Calculated properties

tetragonal MoO₂(100) on top of hexagonal AlN(112̄0) by r2SCAN+rVV10 (remark: this method failed a lab check: work of separation) → ideal work of separation (W_sep) 1.97 J/m²
tetragonal W₅Si₃(100) on top of cubic SrSe(100) by r2SCAN+rVV10 (remark: this method failed a lab check: work of separation) → ideal work of separation (W_sep) 1.21 J/m²
Fm-3m SrO(100) on P-3m1 Hf2N2S(0001), fit 2 by r2SCAN+rVV10 → ideal work of separation (W_sep) 1.04 J/m², smallest cross-interface atomic separation 1.99 Å, interfacial dipole -3.43 eV
rhombohedral PdCoO₂(011̄2) on top of tetragonal BaTiO₃(110) by r2SCAN+rVV10 (remark: this method failed a lab check: work of separation) → ideal work of separation (W_sep) 0.923 J/m²
hexagonal Sc₅Ge₃(0001) on top of bcc W(110), lattice match 2 by r2SCAN+rVV10 → ideal work of separation (W_sep) 3.62 J/m², smallest cross-interface atomic separation 2.48 Å, Φ(film) − Φ(substrate) -0.794 eV
rhombohedral Bi₂Se₃(0001) on top of cubic Rb₂SnCl₆(111) by r2SCAN+rVV10 → ideal work of separation (W_sep) 0.219 J/m², smallest cross-interface atomic separation 3.45 Å, interfacial dipole 0.213 eV
Ag(001) bonded to β-YF3-structured YF₃(010) by r2SCAN+rVV10 (remark: this method failed a lab check: a work of adhesion's change between two substrates) → separation work 0.380 J/m², adhesion work (no more than twice the surface energy of the metal) 0.381 J/m², Young contact angle θ_Y 135 deg
monoclinic XeF₄(111̄) on top of hexagonal AgCoO₂(0001) by r2SCAN+rVV10 → ideal work of separation (W_sep) 1.83 J/m², smallest cross-interface atomic separation 2.10 Å, interfacial dipole 2.32 eV
tetragonal WSi₂(001) on top of rock-salt ThSe(100) by r2SCAN+rVV10 → ideal work of separation (W_sep) 2.26 J/m², smallest cross-interface atomic separation 2.79 Å, Φ(film) − Φ(substrate) 1.93 eV
rhombohedral Zr₃O(112̄3) on top of zinc-blende ZnTe(100) by r2SCAN+rVV10 (remark: this method failed a lab check: work of separation) → ideal work of separation (W_sep) 1.95 J/m²
monoclinic TaS₃(101̄) on top of fcc Pt(110) by r2SCAN+rVV10 → ideal work of separation (W_sep) 1.41 J/m², smallest cross-interface atomic separation 2.13 Å, Φ(film) − Φ(substrate) -0.539 eV
orthorhombic Ge₂ON₂(110) on top of orthorhombic ZnGeN₂(010) by r2SCAN+rVV10 → ideal work of separation (W_sep) 3.24 J/m², smallest cross-interface atomic separation 1.82 Å, interfacial dipole -0.290 eV